Task: estimate the PBE0-D3(BJ)//ωB97X-D3(BJ) result for the gas-phase dissociative electron attachment e⁻ + PH2(OiPr) → PH2⁻ + OiPr (remark: not checked against measurements).
Answer: thermochemical threshold Eth(0 K) 2.08 eV

Task: estimate the ωB97M-V//ωB97X-D3(BJ) result for the gas-phase dissociative electron attachment e⁻ + InCl2(OPh) → InCl2 + OPh⁻ (remark: not checked against measurements).
Answer: thermochemical threshold Eth(0 K) 0.02 eV

Q: What does B2GP-PLYP-D3(BJ)//ωB97X-D3(BJ) give for the gas-phase dissociative electron attachment e⁻ + NbMe → Nb⁻ + CH3 (remark: not checked against measurements; an atom's spin-orbit lowering may be too small)?
A: The thermochemical threshold Eth(0 K) is 1.87 eV.

Q: What does CCSD(T)//ωB97X-D3(BJ) give for the gas-phase ion-pair formation e⁻ + AlH2(nPr) → AlH(nPr)⁺ + H⁻ + e⁻ (remark: not checked against measurements)?
A: The thermochemical threshold Eth(0 K) is 9.14 eV.

Task: estimate the CCSD(T)//ωB97X-D3(BJ) result for the gas-phase ion-pair dissociation e⁻ + SnOI → SnO⁺ + I⁻ + e⁻ (remark: not checked against measurements).
Answer: thermochemical threshold Eth(0 K) 7.36 eV

Q: What does r²SCAN-D4//ωB97X-D3(BJ) give for the gas-phase dissociative electron attachment e⁻ + GaMe2(dmp) → GaMe2⁻ + dmp (dmp: 3-dimethylaminopropyl) (remark: not checked against measurements)?
A: The thermochemical threshold Eth(0 K) is 2.69 eV.

Q: What does ωB97M-V//ωB97X-D3(BJ) give for the electron-attachment-induced cleavage of vapor-phase GeCl2Br into neutral GeCl2 and the atomic bromine anion (remark: not checked against measurements)?
A: The thermochemical threshold Eth(0 K) is -1.97 eV.

Task: estimate the ωB97M-V//ωB97X-D3(BJ) result for electron-impact ion-pair formation from gas-phase BF(OH) yielding BF⁺ and OH⁻ (remark: not checked against measurements).
Answer: thermochemical threshold Eth(0 K) 13.29 eV

Q: What does CCSD(T)//ωB97X-D3(BJ) give for the gas-phase dissociative ionization e⁻ + RhFCl2 → RhCl2⁺ + F + 2 e⁻ (remark: not checked against measurements; a ground state's spin is unsure)?
A: The thermochemical threshold Eth(0 K) is 13.02 eV.

Q: What does PBE0-D3(BJ)//ωB97X-D3(BJ) give for the gas-phase ion-pair formation e⁻ + RuHF2 → RuF2⁺ + H⁻ + e⁻ (remark: not checked against measurements)?
A: The thermochemical threshold Eth(0 K) is 12.00 eV.

Task: estimate the r²SCAN-D4//ωB97X-D3(BJ) result for the gas-phase dissociative ionization e⁻ + ReCl → Re⁺ + Cl + 2 e⁻ (remark: not checked against measurements; includes a large, rough spin-orbit shift; a ground state's spin is unsure).
Answer: thermochemical threshold Eth(0 K) 11.00 eV

Q: What does PBE0-D3(BJ)//ωB97X-D3(BJ) give for the Te⁺ + I⁻ ion-pair channel in gas-phase electron–TeI collisions (remark: not checked against measurements)?
A: The thermochemical threshold Eth(0 K) is 7.95 eV.

Q: What does PBE0-D3(BJ)//ωB97X-D3(BJ) give for NH2⁻ formation from Cu(NH2)2 by gas-phase DEA with loss of neutral Cu(NH2) (remark: not checked against measurements; the double hybrid and the other functionals disagree)?
A: The thermochemical threshold Eth(0 K) is 2.26 eV.

Task: estimate the r²SCAN-D4//ωB97X-D3(BJ) result for the gas-phase dissociative electron attachment e⁻ + Ru(PMe3) → Ru⁻ + PMe3 (remark: not checked against measurements; an atom's spin-orbit lowering may be too small).
Answer: thermochemical threshold Eth(0 K) 0.71 eV

Task: estimate the CCSD(T)//ωB97X-D3(BJ) result for the gas-phase dissociative electron attachment e⁻ + Si(allyl)Me3 → SiMe3⁻ + allyl (remark: not checked against measurements).
Answer: thermochemical threshold Eth(0 K) 2.39 eV

Q: What does ωB97M-V//ωB97X-D3(BJ) give for the gas-phase dissociative ionization e⁻ + SiOCl → SiCl + O⁺ + 2 e⁻ (remark: not checked against measurements)?
A: The thermochemical threshold Eth(0 K) is 19.33 eV.

Task: estimate the B2GP-PLYP-D3(BJ)//ωB97X-D3(BJ) result for the gas-phase dipolar dissociation e⁻ + Pt(C2H4)(CO)3 → Pt(CO)3⁻ + C2H4⁺ + e⁻ (remark: not checked against measurements).
Answer: thermochemical threshold Eth(0 K) 9.40 eV

Q: What does ωB97M-V//ωB97X-D3(BJ) give for the gas-phase dissociative ionization e⁻ + Co(CO)(NO)(CNMe) → Co(CO)(CNMe) + NO⁺ + 2 e⁻ (CNMe: methyl isocyanide) (remark: not checked against measurements; the double hybrid and the other functionals disagree; spin-contaminated)?
A: The thermochemical threshold Eth(0 K) is 10.89 eV.

Q: What does ωB97M-V//ωB97X-D3(BJ) give for the gas-phase dissociative electron attachment e⁻ + Ta(NtBu)(NEtMe)3 → Ta(NEtMe)3 + NtBu⁻ (remark: not checked against measurements)?
A: The thermochemical threshold Eth(0 K) is 5.92 eV.

Q: What does PBE0-D3(BJ)//ωB97X-D3(BJ) give for the gas-phase ion-pair formation e⁻ + ScMe2 → ScMe⁺ + CH3⁻ + e⁻ (remark: not checked against measurements)?
A: The thermochemical threshold Eth(0 K) is 8.79 eV.

Q: What does PBE0-D3(BJ)//ωB97X-D3(BJ) give for the gas-phase dissociative ionization e⁻ + HNMe2 → NMe2 + H⁺ + 2 e⁻ (parent molecule: dimethylamine)?
A: The thermochemical threshold Eth(0 K) is 17.41 eV.

Q: What does PBE0-D3(BJ)//ωB97X-D3(BJ) give for the gas-phase dissociative electron attachment e⁻ + i-C3F7I → CF3CFI⁻ + CF3 (parent molecule: heptafluoro-2-iodopropane) (remark: not checked against measurements)?
A: The thermochemical threshold Eth(0 K) is 1.41 eV.

Q: What does PBE0-D3(BJ)//ωB97X-D3(BJ) give for the SiH3⁺ + SiH2Cl + 2e⁻ fragmentation channel of gas-phase Si2H5Cl under electron impact (parent molecule: chlorodisilane) (remark: not checked against measurements)?
A: The thermochemical threshold Eth(0 K) is 11.37 eV.

Task: estimate the B2GP-PLYP-D3(BJ)//ωB97X-D3(BJ) result for the gas-phase ion-pair dissociation e⁻ + IrO(OH)2 → Ir(OH)2⁺ + O⁻ + e⁻ (remark: not checked against measurements; includes a large, rough spin-orbit shift).
Answer: thermochemical threshold Eth(0 K) 12.05 eV